First-principles data

Q: What does r2SCAN+U+rVV10 shifted to the HSE06 gap give for orthorhombic KVCl₅ (Imm2, orthorhombic)?
A: The calculated optical absorption onset relative to Eg is 0.06 eV, the lowest photon energy with direct absorption coefficient α_dir ≥ 10 μm⁻¹ is 3.54 eV, the absorption coefficient at 589 nm from direct transitions is 0.00 per μm and the theoretical maximum power conversion efficiency of a 0.5 μm thick solar cell from direct absorption is 4.9 %.

Q: What does r2SCAN+rVV10 shifted to the HSE06 gap give for KCuPaTe3 (Cmcm)?
A: The calculated optical absorption onset relative to Eg is 0.25 eV, the lowest photon energy with direct absorption coefficient α_dir ≥ 10 μm⁻¹ is 3.03 eV, the absorption coefficient at 589 nm from direct transitions is 2.6 per μm and the theoretical maximum power conversion efficiency of a 0.5 μm thick solar cell from direct absorption is 17.8 %.

Q: What does r2SCAN+U shifted to the HSE06 gap give for triclinic Sr₆Cr₂RuO₁₂ (P1̄, triclinic)?
A: The calculated optical absorption onset relative to Eg is 0.11 eV, the lowest photon energy with direct absorption coefficient α_dir ≥ 10 μm⁻¹ is 0.82 eV, the absorption coefficient at 589 nm from direct transitions is 11 per μm and the theoretical maximum power conversion efficiency of a 0.5 μm thick solar cell from direct absorption is 14.4 %.

Q: What does r2SCAN shifted to the HSE06 gap give for rhombohedral TiVSe₃ (R3̄, rhombohedral)?
A: The calculated optical absorption onset relative to Eg is 0.13 eV, the lowest photon energy with direct absorption coefficient α_dir ≥ 10 μm⁻¹ is 1.07 eV, the absorption coefficient at 589 nm from direct transitions is 32 per μm and the theoretical maximum power conversion efficiency of a 0.5 μm thick solar cell from direct absorption is 26.0 %.

Q: What does r2SCAN shifted to the HSE06 gap give for Ca3N2 (C2/m)?
A: The calculated optical absorption onset relative to Eg is 0.51 eV, the lowest photon energy with direct absorption coefficient α_dir ≥ 10 μm⁻¹ is 3.23 eV, the absorption coefficient at 589 nm from direct transitions is 0.00 per μm and the theoretical maximum power conversion efficiency of a 0.5 μm thick solar cell from direct absorption is 4.7 %.

Q: What does r2SCAN+U+rVV10 shifted to the HSE06 gap give for trigonal RbTlNiBr₆ (P312, trigonal)?
A: The calculated optical absorption onset relative to Eg is 0.20 eV, the lowest photon energy with direct absorption coefficient α_dir ≥ 10 μm⁻¹ is 3.08 eV, the absorption coefficient at 589 nm from direct transitions is 0.00 per μm and the theoretical maximum power conversion efficiency of a 0.5 μm thick solar cell from direct absorption is 7.2 %.

Q: What does r2SCAN shifted to the HSE06 gap give for trigonal CaIrTeO₆ (P3̄1c, trigonal)?
A: The calculated optical absorption onset relative to Eg is 0.09 eV, the lowest photon energy with direct absorption coefficient α_dir ≥ 10 μm⁻¹ is 1.78 eV and the theoretical maximum power conversion efficiency of a 0.5 μm thick solar cell from direct absorption is 22.3 %.

Task: estimate the r2SCAN+rVV10 shifted to the HSE06 gap result for monoclinic Rb₃AgNp₂S₆ (C2/m, monoclinic).
Answer: calculated optical absorption onset relative to Eg 0.01 eV, lowest photon energy with direct absorption coefficient α_dir ≥ 10 μm⁻¹ 2.53 eV, absorption coefficient at 589 nm from direct transitions 0.00 per μm and theoretical maximum power conversion efficiency of a 0.5 μm thick solar cell from direct absorption 19.6 %

Task: estimate the r2SCAN shifted to the HSE06 gap result for rhombohedral K₂NaPu₃O₁₂ (R3̄m, rhombohedral).
Answer: calculated optical absorption onset relative to Eg 0.41 eV, lowest photon energy with direct absorption coefficient α_dir ≥ 10 μm⁻¹ 2.99 eV, absorption coefficient at 589 nm from direct transitions 0.00 per μm and theoretical maximum power conversion efficiency of a 0.5 μm thick solar cell from direct absorption 5.8 %

Q: What does r2SCAN+rVV10 shifted to the HSE06 gap give for rhombohedral MgSb₂Te₄ (R3̄m, rhombohedral)?
A: The calculated optical absorption onset relative to Eg is 0.33 eV, the lowest photon energy with direct absorption coefficient α_dir ≥ 10 μm⁻¹ is 1.24 eV, the absorption coefficient at 589 nm from direct transitions is 57 per μm and the theoretical maximum power conversion efficiency of a 0.5 μm thick solar cell from direct absorption is 21.1 %.

Task: estimate the r2SCAN+U shifted to the HSE06 gap result for rhombohedral MgMn₄O₈ (R3̄m, rhombohedral).
Answer: calculated optical absorption onset relative to Eg 0.79 eV, lowest photon energy with direct absorption coefficient α_dir ≥ 10 μm⁻¹ 3.83 eV, absorption coefficient at 589 nm from direct transitions 0.00 per μm and theoretical maximum power conversion efficiency of a 0.5 μm thick solar cell from direct absorption 3.7 %

Task: estimate the r2SCAN+rVV10 shifted to the HSE06 gap result for triclinic Mn₃Sb₄(N₂H₄)₂(OH)₂S₈ (P1̄, triclinic).
Answer: calculated optical absorption onset relative to Eg 0.41 eV, lowest photon energy with direct absorption coefficient α_dir ≥ 10 μm⁻¹ 3.24 eV, absorption coefficient at 589 nm from direct transitions 0.00 per μm and theoretical maximum power conversion efficiency of a 0.5 μm thick solar cell from direct absorption 12.7 %